* KHg2RhF8 (P2/m): r2SCAN meta-GGA energy spacing of the two uppermost valence bands 0.00 eV